RPBE on rescaled rev-vdW-DF2 geometries predicts that outward diffusion of O at the Si-terminated ZrSi2(021) surface (axes c < a < b, the most weakly bound atom of an adsorbed layer of 9.8 O atoms/nm² (6 per cell), with the others left on the surface, from its most stable site up to 2.58 Å deep to that on the surface) (remark: not checked against measurements; metastable, as a structure with a displaced host atom lies lower; magnetic, but relaxed without spin) has an overall barrier (without zero-point energy) of 0.27 eV.
HSE06-D3(BJ)//r2SCAN+rVV10 with a CCSD(T) cluster correction predicts that the etch step (*Ge)Si(OH)3 + H(g) → *Ge• + SiH(OH)3(g) (H• breaking the last Si-Ge back bond, from the Si side) on Ge(111), with one H on each top Ge atom (1.25 nm² cell) (remark: this method missed its lab check on barriers; no saddle was found; semilocal DFT tends to lower or remove radicals' barriers) has an overall barrier (largest rise from any state to a later one, desorption included) of 0.29 eV.
rev-vdW-DF2 predicts that N out-diffusion at the Al/Rh-terminated RhAl(110) surface (1.3 N atoms/nm², from the most stable subsurface site within 2.15 Å of the surface to the most stable surface site) (remark: not checked against measurements) has an overall barrier (without zero-point energy) of 0.28 eV, a zero-point correction to the barrier of -0.02 eV and a rate prefactor (300 °C) of 6.7e+12 s⁻¹.
BEEF-vdW on rescaled rev-vdW-DF2 geometries predicts that inward diffusion of N at the ferromagnetic Co(0001) surface (N coverage 4.2 nm⁻² (2 per cell), least strongly bound atom, lowest-energy subsurface site at depth ≤ 2.15 Å → lowest-energy site at depth 2.15–4.3 Å, others stay on the surface) (remark: not checked against measurements) has an overall barrier (without zero-point energy) of 1.41 eV.